{"compound": "Ag₂LiPd₃O₆", "space_group": "P2/m", "method": "PBEsol", "remark": "without LO-TO splitting", "ω_max(Γ) [cm-1]": 598}
{"compound": "cobalt digermanide (CoGe₂)", "space_group": "Fm3̄m", "method": "r2SCAN", "electron-phonon coupling strength λ": 0.544, "mean free path le of conduction electrons at room temperature [nm]": 5.654}
{"compound": "rock-salt strontium oxide", "system": "(001)-plane biaxial strain: -0.8%", "method": "r2SCAN", "theoretical energy gap [eV]": 3.8, "observed": "unstrained SrO (Fm-3m): band gap 5.8 eV"}
{"compound": "VNi5", "space_group": "F-43m", "system": "on the lattice of ZrNi5", "method": "PBEsol+DMFT", "largest long-lived d-shell local moment in the paramagnetic state [μB]": 0.563, "largest equal-time local magnetic moment of any d shell [μB]": 2.172, "quasiparticle mass renormalisation": 1.860}